According to r²SCAN+rVV10, a free-standing Hf0.5Zr0.5O2 slab (parent phase: polar orthorhombic Pca21, orientation: (110), cation layers: 8) (polar axis c, Hf and Zr in alternate planes, with 1 × (3 O replaced by 2 N) on each face per 37 Å² cell) (remark: not checked against measurements; the k-mesh can miss a band edge) has an ionisation energy (face with the higher vacuum level) of 5.37 eV, an ionisation energy (face with the lower vacuum level) of 5.03 eV, an electron affinity (face with the higher vacuum level) of 1.90 eV, an electron affinity (face with the lower vacuum level) of 1.56 eV and a theoretical band gap (counting any surface states) of 3.5 eV.

According to r²SCAN+rVV10, a vacuum-separated HfO2 (100) slab containing 4 cation planes and constructed from the tetragonal structure (space group P42/nmc) (indices based on a 3.6 × 3.6 × 5.2 Å unit cell, bare surfaces) (remark: not checked against measurements; the film left that phase as it relaxed, and what it became depends on the search; the k-mesh can miss a band edge) has an ionisation energy (mean of both faces) of 6.06 eV, an electron affinity (mean of both faces) of 1.84 eV and a theoretical band gap (counting any surface states) of 4.2 eV.

According to one-shot HSE06 on r²SCAN+rVV10 orbitals and geometries, a free-standing (110) film of 6 cation layers cut from tetragonal (P42/nmc) ZrO2 (indexed on a 3.6 × 3.6 × 5.2 Å cell, at -1.5% biaxial strain, bare) (remark: this method missed its lab check; it may have no barrier to the lower form; only metastable; the k-mesh can miss a band edge) has an ionisation energy (from the bulk band edge, mean of both faces) of 8.93 eV.